Computed values

We ran DFT-r2SCAN on an O atom (bonded to 3 In; 3.64 Å from the defect) at interstitial H (charge -1; as a hydroxyl; nearest metals Ga at 2.6 Å, Zn at 2.6 Å, Ga at 2.7 Å, Zn at 2.7 Å and In at 3.0 Å) in InGaZnO₄ quenched into the amorphous state at 270 K ps⁻¹ (remark: not checked against measurements; a learned potential made the glass; it may ionize in a larger cell; metals trap two of the electrons, and in HSE06 such forms are almost never as stable as charge +1; includes a lasting rearrangement of the glass; without the cell's charged background, about 0.2 eV higher per unit of positive charge; with the core hole its sign may differ) and found that its initial-state O 1s binding-energy shift (relative to its element's mean in the defect-free film) is -0.67 eV and its initial-state O 1s binding-energy shift (relative to the same atom without the defect) is -0.41 eV.